Calculated properties

At the r2SCAN level, Ni$_6$Rh$_3$VTa$_2$ (space group #12) shows an E$_{form}$ of -0.38 eV atom⁻¹.
According to r2SCAN+D3(BJ), an ultrathin sheet of AsSeCl (space group #12) (number of layers: 1) has an E$_{form}$ of -0.36 eV atom⁻¹.